First-principles data

When the neutral V_Hf defect in rhombohedral HfSeH2 (space group R3m) (32-site supercell, all Δμ = 0 relative to the elemental phases) is calculated with BLYP (remark: doubtful: it includes the strain energy of another functional's geometry), the formation energy is 5.47 eV.
We ran DFT-LDA on the neutral Co_Rh defect (site 2 of 2) in tetragonal Al4CoRh2 (space group P4/mmm) (28-site supercell, all Δμ = 0 relative to the elemental phases) (remark: doubtful: it includes the strain energy of another functional's geometry) and found that its formation energy is 0.99 eV.
When the neutral C_i defect in monoclinic In5Te6 (space group C2/m) (in the indium-rich limit, using a cell of 33 atoms) is calculated with r2SCAN+SOC (remark: doubtful: it includes the strain energy of another functional's geometry), the formation energy is 3.40 eV.
When the neutral C_i defect in tetragonal Sn2BaGe2 (space group I4/mmm) (25-site supercell, all Δμ = 0 relative to the elemental phases) is calculated with HSE (remark: doubtful: it includes the strain energy of another functional's geometry), the formation energy is 2.59 eV.
We ran r2SCAN+rVV10 on the neutral V_Tl defect in tetragonal Tl2SeBr6 (space group I4/m) (36-site supercell, all Δμ = 0 relative to the elemental phases) and found that its formation energy is 3.10 eV.
We ran r2SCAN+D3(BJ) on a neutral Ta interstitial in TaZrS4 (space group P2/m) (24-atom cell, from the pure elements) and found that its formation energy is -0.29 eV.
We ran r2SCAN+SOC on the neutral Hf_Sn defect in orthorhombic SnZrHf (space group Pnma) (24-site supercell, all Δμ = 0 relative to the elemental phases) (remark: doubtful: it includes the strain energy of another functional's geometry) and found that its formation energy is 1.67 eV.
We ran r²SCAN on the neutral V_I defect in tetragonal Tl2SeI4 (space group I4/mmm) (28-site supercell, all Δμ = 0 relative to the elemental phases) and found that its formation energy is 1.45 eV.
When the neutral Ga_Pt defect in orthorhombic Ga3PtHf4 (space group Pmm2) (32-site supercell, all Δμ = 0 relative to the elemental phases) is calculated with r2SCAN+SOC (remark: doubtful: it includes the strain energy of another functional's geometry), the formation energy is 1.21 eV.
When the neutral Al_i defect in orthorhombic Al5Ga2As7 (space group Imm2) (28-site supercell, all Δμ = 0 relative to the elemental phases) is calculated with r²SCAN, the formation energy is 3.50 eV.
We ran AM05 on the neutral Zr_i defect in monoclinic VZrSe4 (space group P2_1) (24-site supercell, all Δμ = 0 relative to the elemental phases) (remark: doubtful: it includes the strain energy of another functional's geometry) and found that its formation energy is -1.69 eV.
We ran rVV10 on the neutral V_Ta defect in trigonal TaHf2S2Se4 (space group P3m1) (36-site supercell, all Δμ = 0 relative to the elemental phases) and found that its formation energy is 2.59 eV.